oxygen-vacancy–fluorine complex near the interface of an amorphous HfO₂ film on amorphous In₃GaZn₂O₈, a-HfO₂ side of interface 1, d = 2.0 Å | HISS (remark: one site in one model; shallow levels aren't counted) | stable charge q between the valence and conduction band edges of a-In₃GaZn₂O₈ 1 e